DFT results

With r2SCAN+rVV10, we obtain for Rb3CeNp3S8 in R-3m, No. 166 a net moment of 0.80 μB/atom.

Calculations on CsRbGeI4 in I4mm with r2SCAN+rVV10 yield an energy above hull of 26 meV/atom, a cohesive energy of 2.77 eV/atom, a density of 4.22 g/cm³ and a formation energy with spin-orbit coupling of -1.116 eV/atom.

With r²SCAN, we obtain for Mg2AgAu in P4/mmm, No. 123 an interband ε2 (0.5 eV) of 52, an interband ε2 (0.75 eV) of 29, an interband ε2 (1 eV) of 27, an interband ε2 (1.25 eV) of 23, an interband ε2 (1.5 eV) of 18 and an interband ε2 (2 eV) of 19.

With r²SCAN, we obtain for MoPt2Cu in P4/mmm, No. 123 a plasma frequency of 6.05 eV, a rms Fermi velocity of 6.21 ×10⁵ m/s, a resistivity times mean free path of 9.11 ×10⁻¹⁶ Ω m², a lowest plasma frequency of 5.53 eV, a highest plasma frequency of 6.29 eV and a resistivity times mean free path along best axis of 8.50 ×10⁻¹⁶ Ω m².

Calculations on Nb2WMo2 in Cmcm, No. 63 with r²SCAN yield an interband ε2 (0.5 eV) of 56, an interband ε2 (0.75 eV) of 49, an interband ε2 (1 eV) of 31, an interband ε2 (1.25 eV) of 34, an interband ε2 (1.5 eV) of 33 and an interband ε2 (2 eV) of 24.

Calculations on Y9Mg5Rh4 in P4/mmm, No. 123 with r²SCAN yield a states at the Fermi level of 0.62 per eV per atom.

With r²SCAN, we obtain for BaLaIrO6 in P312 a resistivity times mean free path along worst axis of 110 ×10⁻¹⁶ Ω m² and a spin polarisation of current of 100 %.

Calculations on Ca2Cu3GaGe4 in P-4m2 with r²SCAN yield a mean interband ε2 from 800 to 2500 nm of 19.

Calculations on Ag2PbTiF8 in P2/m with r²SCAN yield an electrons per atom (filled shells, Ti 3d) of 1.7, a band centre from the valence band top (filled shells, Ti 3d) of -5.74 eV, an electrons per atom (filled shells, F 2p) of 5.6 and a band centre from the valence band top (filled shells, F 2p) of -4.34 eV.

Calculations on Y2AsO in R-3m, No. 166 with r²SCAN yield a permittivity at 633 nm (ε1) of 2.6 and a permittivity at 633 nm (ε2) of 7.3.

Calculations on Pr2GeBrCl in P3m1, No. 156 with r2SCAN+rVV10 yield an electron mass (in the ab plane) of 0.22 m_e and an electron mass (along c) of 0.85 m_e.

Calculations on V6O5F19 in P1, No. 1 with r2SCAN+U+rVV10 yield a nearest neighbours (V–O) of 1.59 Å and a nearest neighbours (V–F) of 1.73 Å.

With r2SCAN+rVV10, we obtain for Ba2Bi2O2Se3 in C2/m, No. 12 an electron mass (along b) of 0.14 m_e, an electron mass (at 16° from a) of 3.1 m_e and an electron mass (at 16° from the normal to the ab plane) of 5.2 m_e.

Calculations on PbGaF5 in I4/m, No. 87 with HSE yield a calculated band gap of 6.37 eV.

Calculations on TaNTe in R-3m, No. 166 with r2SCAN+rVV10 yield an energy of formation of -0.91 eV/atom.

With r²SCAN, we obtain for Zr2Ta3Ru in P63/mmc, No. 194 a mean Bader charge (Zr) of 1.32 e, a mean Bader charge (Ta) of -0.22 e and a mean Bader charge (Ru) of -1.98 e.